Calculated properties

- KGdW2O8 in C2/c: r2SCAN meta-GGA shear modulus μ 44.6 GPa, modulus of elasticity in tension 116 GPa, ν 0.31, volumetric mass density 7.14 g/cm3, bulk modulus 97.9 GPa, universal anisotropic index 0.60 [measured: density = 7.3 g/cm³ (monoclinic)]
- CaAu2Al4Si in P4/nmm: r2SCAN meta-GGA shear modulus μ 49.5 GPa, modulus of elasticity in tension 128 GPa, ν 0.29, volumetric mass density 6.29 g/cm3, bulk modulus 100 GPa, universal anisotropic index 0.37
- HfTiPd$_2$Cu$_2$In$_2$ in P$\bar{4}$m2, #115: r2SCAN meta-GGA shear modulus μ 40.8 GPa, modulus of elasticity in tension 112 GPa, ν 0.37, volumetric mass density 10.2 g/cm3, bulk modulus 147 GPa, universal anisotropic index 4.1
- K$_4$Ta$_2$S$_{11}$ in P$\bar{1}$, #2: r2SCAN+rVV10 shear modulus μ 7.7 GPa, modulus of elasticity in tension 20.0 GPa, ν 0.29, volumetric mass density 3.26 g/cm3, bulk modulus 14.8 GPa, universal anisotropic index 2.1